Calculations on CdMg2Te3 (space group Cc) with PBEsol+U yield a computed band gap of 1.69 eV. Calculations on Ga2In2SeS2Te (space group Cm) with r2SCAN+D3(BJ) yield an electron effective mass of 0.17 m₀. Calculations on TiHf2SiO8 (space group I-4m2) with DSH yield a computed band gap of 6.83 eV. Calculations on SnMgTe2 (space group R-3m) (at 2 GPa) with r2SCAN+SOC yield a density of states within about 0.2 eV of the Fermi energy of 0.024 states/eV per atom. Calculations on TbLa2K3S6 (space group C2/m) with PBEsol yield a volume of 27.2 Å³ per atom. With r2SCAN, we obtain for VZrTa3N5 (space group P3m1) (on the lattice of Ta3NbVN5) a phonon-limited in-plane resistivity ρ_ab at 300 K of 19.75 μΩ cm, a c-axis ρ_e-ph at 300 K of 110.1 μΩ cm, a λ_e-ph of 0.278 and a mean free path of electrons at 300 K of 15.50 nm. Calculations on GaIn5As6 (space group P31m) with HSE06 yield a computed lowest direct band-gap energy E_dir of 0.480 eV. With PBEsol, we obtain for IrCu2Ti (space group P4mm) (on the lattice of TiCu2Al) a density of states within about 0.2 eV of the Fermi energy of 0.800 states/eV per atom, an average band velocity magnitude at E_F of 2.887 10⁵ m/s, a free-carrier plasma energy averaged over all directions of 4.125 eV, a Drude plasma frequency for light polarized in the basal plane of 3.933 eV, a free-carrier plasma energy in the c direction of 4.485 eV and a (ρλ)_avg over directions of 10.49 10⁻¹⁶ Ω m². With optB88-vdW, we obtain for MoTi4S5Se5 (space group P3m1) (remark: doubtful: it includes the strain energy of another functional's geometry) an enthalpy of formation of -1.19 eV atom⁻¹. With AM05, we obtain for K3O4F (space group I4/mmm) a density of states within about 0.2 eV of the Fermi energy of 1.280 states/eV per atom. Calculations on Zn3CdO4 (space group P-4m2) with LDA yield a K_0 of 146 GPa. Calculations on Ag2FeSiS4 (space group Fmm2) with HSE06 yield a computed band gap of 2.81 eV.